| Compound | Symmetry | System | Theory | Remark | Result |
|---|---|---|---|---|---|
| Pd<sub>5</sub>Ti<sub>3</sub> | P4/mmm | Be replacing Pd (Be<sub>Pd</sub>) (next to 2 Pd and 8 Ti), 5% Be | SCAN | - | average DOS within approximately ±0.4 eV of the Fermi level 0.628 states/eV per atom |
| ZrMn6AlSn5 | P-6m2 | neutral Al-on-Sn antisite (site 3 of 4), 39-atom cell | DFT-r2SCAN | - | average DOS within approximately ±0.4 eV of the Fermi level 0.517 states/eV per atom; spin polarization around the Fermi energy -21.77 %; highest spin magnetic moment among all atomic sites 2.660 μ_B |
| ZrHf<sub>2</sub>N | Cmmm | - | r²SCAN+SOC | - | average DOS within approximately ±0.4 eV of the Fermi level 0.494 states/eV per atom |
| Fe<sub>2</sub>Si (diiron silicide) | P-3m1 | vanadium replacing Fe (next to 2 Fe and 6 Si), 1 in 24 | EV93 | - | average DOS within approximately ±0.4 eV of the Fermi level 0.628 states/eV per atom; spin polarization around the Fermi energy 26.34 %; total spin magnetic moment of the cell 25.49 μ_B; highest spin magnetic moment among all atomic sites 2.619 μ_B |
| Cr<sub>2</sub>NiTe<sub>4</sub> | I4<sub>1</sub>/amd | Ge replacing Cr (Ge<sub>Cr</sub>), 1 in 8 | v2-sregTM | - | average DOS within approximately ±0.4 eV of the Fermi level 0.520 states/eV per atom; spin polarization around the Fermi energy 22.20 %; total spin magnetic moment of the cell 16.43 μ_B; highest spin magnetic moment among all atomic sites 2.875 μ_B |
| BiSc<sub>6</sub>O<sub>12</sub> | R-3 | neutral Bi self-interstitial (Bi<sub>i</sub>), 38-atom cell | DFT-PBEsol | doubtful: the average over energy may be far from the value at the Fermi level itself, and can even change the other way | average DOS within approximately ±0.4 eV of the Fermi level 0.074 states/eV per atom |
| RuRhGa2 | P4/mmm | - | BEEF-vdW | - | average DOS within approximately ±0.4 eV of the Fermi level 0.448 states/eV per atom |
| NbHfCN | P3m1 | neutral vacant Hf site (Va<sub>Hf</sub>) (next to 6 N), 32-atom cell | HSEsol | - | average DOS within approximately ±0.4 eV of the Fermi level 0.271 states/eV per atom |